Computed values

thermal ALD of Cu on Cu(111) from [CuCl]3, then chd, doses: 10 Pa for 2 s then 100 Pa for 10 s, with 5 s purges, chd: 1,3-cyclohexadiene; a mean-field microkinetic model on RPBE//rev-vdW-DF2 (worse than guessing on published processes) (remark: this model missed its lab check; growth may be false or begin too cold, as the functionals may put it too far downhill; no growth of Cu); net Cu growth per cycle (100 °C) 0.00 atoms/nm²; net Cu growth per cycle (200 °C) 0.00 atoms/nm²; net Cu growth per cycle (300 °C) 0.00 atoms/nm²; net Cu growth per cycle (400 °C) 0.00 atoms/nm²
InP (indium phosphide), Ru dopant on an In site (RuIn), total magnetization (μB): 0 for q = +1, 1 for q = 0; HSE06 + one-dimensional multiphonon theory (remark: from an extrapolated curve; other routes probably dominate; such values missed their lab check badly, and real capture can be far faster); direct multiphonon capture cross-section at 300 K (electron capture at charge +1) 5.8e-18 cm²; direct multiphonon capture cross-section at 150 K (electron capture at charge +1) 1.1e-18 cm²; direct multiphonon capture cross-section at 450 K (electron capture at charge +1) 1.3e-17 cm²; direct multiphonon capture coefficient at 300 K (electron capture at charge +1) 2.4e-10 cm³/s; activation energy of the capture cross-section near 300 K (electron capture at charge +1) 0.06 eV
dimer-reconstructed Ge(100)-(2×1) surface with each dimer atom capped by one Br, etch step (*Ge)2GeBr2 + Br(g) → (*Ge)GeBr3 + *Ge• (Br• breaking the Ge-Ge back bond; once the site has reacted with 1 Br2), A = 1.28 nm² per surface cell; r2SCAN+rVV10 (remark: includes the strain of a crowded layer; one ligand starts as a bridge to another atom; without the halogen atom's spin-orbit coupling); zero-point correction to the adsorption energy before reaction 0.01 eV
orthorhombic Ni₂Si (dinickel silicide) [Pnma], Br interstitial (Brᵢ), most stable site, Br takes a site of Si and pushes that atom out, Br next to 9 Ni and 1 Si, host Si/Ni displaced off the lattice sites; r2SCAN (remark: rough, from a coarse k-mesh); relaxation volume 28.8 Å³
amorphous SiBCN with 8% H (modelled as Si28B24N54C8H10), reaction Si-C + CH3OH → Si-OCH3 + H-C of one molecule with one Si-C bond, at one 1.82 Å bond picked for a low transition state, with the attacked Si bonded to 3 N and 1 C, and the leaving C to 1 B and 2 Si at angles of 106° and 133° to the bond; transition-state theory on r2SCAN+rVV10 (remark: not checked against measurements; the glass is a bond-switching model; other bonds change too; this glass's gap and easiest reactions may be those of defects; the attacked bond doesn't fully break; no tunnelling or back reaction); log10 of the rate constant in s⁻¹ (once the molecule is beside the bond, 400 °C) 7.6; log10 of the rate constant in s⁻¹ (once the molecule is beside the bond, 900 °C) 9.5
MgO (magnesium oxide), Pt dopant on a Mg site (PtMg), charge -1, spin 1/2, about D4h symmetry, nucleus: Pt with 6 O at 2.24 to 2.45 Å, part of the defect and with the most spin; HSE06 (remark: transition-metal guests' couplings missed their lab check; much of the isotropic part may be the PAW potential's error; the orbital term is left out, and may be large); principal ¹⁹⁵Pt hyperfine value (smallest in size) -2314 MHz; principal ¹⁹⁵Pt hyperfine value (middle in size) -2314 MHz; principal ¹⁹⁵Pt hyperfine value (largest in size) -3191 MHz; core-polarization part of the isotropic ¹⁹⁵Pt hyperfine coupling -1555 MHz
ordered Hf₀.₅Zr₀.₅O₂ [Pc], W–vacancy defect pair (WHf–VO), polar orthorhombic phase, Hf and Zr in alternate (001) planes, charge -1, spin 1/2, on the O site with 1 Hf and 2 Zr at a mean 2.11 Å, about C1 symmetry, nucleus: Hf with 7 O at 2.04 to 2.25 Å, 3.43 Å from the atom with the most spin; HSE06 (remark: this charge is never the stable one; the ground state is unsure); net spin on the atom (in its Voronoi cell) 0.003 electrons; net d spin on the atom (in its PAW sphere) 0.001 electrons
cubic AlSb (aluminum antimonide) [F-43m], gold on the aluminum sublattice at the Al-core 90° Shockley partial dislocation, Burgers vector 1/6⟨112⟩, line along ⟨110⟩, glide plane (111), core structure: glide set, with the double-period reconstruction, one defect per 17.5 Å of line; r2SCAN; distance from Au to its nearest atom (in the bulk, charge -2) 2.67 Å; Löwdin charge of Au (in the bulk, charge -2) 0.51 e
SrO:Be (rock salt, 2 Be_Sr in 16 f.u.), 1 SQS cell, stress = 0; r2SCAN+rVV10 (remark: not checked against measurements); energy relative to 0.875 rock-salt SrO + 0.125 wurtzite BeO 213 meV per formula unit
bare, unpassivated (0001) surface of the α polymorph of Al₂O₃, intact adsorbed AlMeCl2, at a coverage of 0.73/nm²; r2SCAN on r2SCAN+rVV10 geometries; shift of the vacuum level by the adsorbate (relative to the adsorbate-free surface) 0.11 eV
HfO2 [Pca21], Y on Hf's site, charge 0, spin 1/2, about C1 symmetry; DD-PBE0 on HSE06 geometries (remark: a lower, rearranged state exists; the defect's images may have set the spin's place; the electron may be partly the host's own); net spin on all the Hf atoms -0.04 electrons; net spin on all the O atoms 1.04 electrons; net spin on all the Y atoms 0.00 electrons
H interstitial close to the Ge(110)/GeO₂ interface, 0.9 Å into the amorphous GeO2 from interface 2, bonded to 1 O at charge +1, bonded to 1 O at charge -1, Fermi level at the VBM of Ge, against H2 molecules; r2SCAN (remark: one site in one model; not checked against measurements); formation energy (charge +1) 0.05 eV
cubic GaN (gallium nitride) [F-43m], [110] tensile deformation with full transverse and shear relaxation; PBEsol (remark: not checked against measurements); engineering tensile strain at the peak stress 25 %
the aqueous cleavage of the Si-O bond of Si(OH)3-OH by water (helped by H2SO4), 3 further explicit waters, etchant at 1 mol/L, its parts already together, an alternative to the lowest path found, associative path; LC-ωPBE-D3(BJ)/SMD//B3LYP-D4 (remark: this method missed its lab check); Gibbs energy barrier at 25 °C (largest rise from the reactants or any minimum reached first) 63.8 kJ/mol
bare Ti(0001), ordered monolayer of the carboxylic acid C13H26O2 (R-COOH → RCOO* + ½ H2, R = dodecyl), 5.39 molecules per nm², 2 per cell; optB88-vdW on rev-vdW-DF2 geometries (remark: not checked against measurements; r2SCAN+rVV10's magnetism here may be an artefact; noisy by about 0.05 eV); work function of the uncoated surface 4.58 eV
wurtzite AlN [P63mc], Sc on Al's site next to interstitial N, charge +2, spin 1/2, about Cs symmetry, nucleus: Sc with 6 N at 2.00 to 2.34 Å, part of the defect, 2.33 Å from the atom with the most spin; DD-PBE0 on HSE06 geometries (remark: transition-metal guests' couplings missed their lab check); isotropic ⁴⁵Sc hyperfine coupling a -14.3 MHz; axial ⁴⁵Sc hyperfine coupling b (A∥ = a + 2b) 1.25 MHz